crystal, space group, system, theory, remark, result
unsupported (101) slab of rutile GeO2 (space group P42/mnm) containing 6 cation layers, -, "2×1 slab model with a 46 Å² cross section, 2 NH3 added to each of its two faces", r²SCAN on r²SCAN+rVV10 geometries, not checked against measurements, "E_surf (mean of both faces, relative to the crystal and free NH3 at 0 K) 0.66 J m⁻²; ΔE vs. bulk rutile (P42/mnm) + free NH3 at 0 K 158.7 meV per cation; ΔE per adsorbed NH3 with respect to the clean film (negative when adsorption is favored) -1.637 eV"
a free-standing (001) film of 6 cation layers cut from antipolar orthorhombic (Pbca) Hf0.5Zr0.5O2, -, "indexed on a 10.0 × 5.2 × 5.1 Å cell, Hf and Zr in alternate planes, at +1.5% biaxial strain, bare", r²SCAN+rVV10, not checked against measurements; it may have no barrier to the lower form; only metastable, "E_surf (mean of both faces, relative to the equally strained crystal) 2.08 J m⁻²; relative energy (unstrained monoclinic P21/c bulk taken as zero) 631.1 meV per cation; energy relative to the most stable structure found for this film 68 meV per cation; vacuum-level difference ΔE_vac between the two sides (absolute value) 0.00 eV"
a free-standing (010) film of 6 cation layers cut from antipolar orthorhombic (Pbca) HfO2, -, "indexed on a 10.0 × 5.2 × 5.0 Å cell, bare", one-shot HSE06 on r²SCAN+rVV10 orbitals and geometries, not checked against measurements; it may have no barrier to the lower form; only metastable, E_surf (mean of both faces) 1.76 J m⁻²; excess energy over the monoclinic bulk crystal (space group P21/c) 517.4 meV per cation
Rh, Fm-3m, "(650) surface, unreconstructed, vicinal to (110)", LDA on rescaled PBEsol geometries, not checked against measurements, E_surf 3.16 J m⁻²
unsupported (111) thin film of fluorite-structured CeO2 (Fm-3m) with 6 cation layers, -, "p(1×2) cell, clean slab", LDA on r²SCAN+rVV10 geometries, not checked against measurements, E_surf (mean of both faces) 1.02 J m⁻²; relative energy with respect to bulk fluorite (Fm-3m) 270.2 meV per cation; vacuum-level difference ΔE_vac between the two sides (absolute value) 0.00 eV
"slab model of the antipolar orthorhombic Pbca ZrO2 (211) surface (free-standing, 5 cation layers)", -, "indexed with a = 10.1 Å, b = 5.3 Å, c = 5.1 Å, clean slab biaxially strained by -3%", r²SCAN+rVV10, not checked against measurements, "E_surf (mean of both faces, relative to the equally strained crystal) 1.31 J m⁻²; relative energy (unstrained monoclinic P21/c bulk taken as zero) 454.9 meV per cation; E_bulk(parent crystal, same strain) − E_bulk(monoclinic P21/c, unstrained) 104.2 meV per cation; vacuum-level difference ΔE_vac between the two sides (absolute value) 0.00 eV"
unsupported (110) slab of rutile SnO2 (space group P42/mnm) containing 2 cation layers, -, without adsorbed species, one-shot HSE06 on r²SCAN+rVV10 orbitals and geometries, not checked against measurements, "E_surf (mean of both faces) 1.09 J m⁻²; E − E_bulk(rutile, P42/mnm) 728.9 meV per cation"
unsupported (110) nanosheet of 10 cation layers taken from cubic rock-salt AlN (Fm-3m), -, "2×2 slab model with a 46 Å² cross section, 2 HF added to each of its two faces", r²SCAN on r²SCAN+rVV10 geometries, not checked against measurements, "E_surf (mean of both faces, relative to the crystal and free HF at 0 K) 0.62 J m⁻²; E − E(bulk P63mc wurtzite + free HF) at 0 K 419.4 meV per cation; energy of the crystal that it was cut from relative to the bulk wurtzite (P63mc) phase 331.0 meV per cation; ΔE per adsorbed HF with respect to the clean film (negative when adsorption is favored) -4.203 eV"